| Formula | Space group | System | Method | Result |
|---|---|---|---|---|
| Ni2Te3O8 | C2/c | (111) slab | the study of adsorption in HSE06 (starting from r2SCAN's structures) | adsorption energy E_ads of CO calculated with the HSE06 hybrid functional 0.19 eV; adsorption energy E_ads of H2O calculated with the HSE06 hybrid functional -0.64 eV; HSE06-calculated ΔΔE_ads(CO − H2O) 0.83 eV |
| FeCo4Al | C2/m | - | a learned potential, on slabs that it relaxed and DFT didn't | weighted surface energy ⟨γ⟩ from the Wulff construction (slabs optimised with an ML potential, not with DFT) 2.58 J/m^2; fractional contribution of the dominant facet family to the Wulff surface area, using MLFF-relaxed rather than DFT-relaxed slabs 22 %; Wulff shape flatness (MLIP-relaxed slabs, no DFT relaxation) 1; Wulff shape elongation (MLIP-relaxed slabs, no DFT relaxation) 1.01; sphericity of the equilibrium crystal shape from slabs relaxed with a machine-learning potential rather than DFT 0.96 |
| HfSi2O6 | C2/c | - | the study of doping limits (r2SCAN, against HSE06's band edges) | CBM energy minus n-type Fermi-level pinning energy 0.71 eV; p-type pinning energy relative to the VBM 1.09 eV |
| Sr24BiSb7(BO3)8 | P-3m1 | - | r2SCANh | E_f -2.6 eV/atom |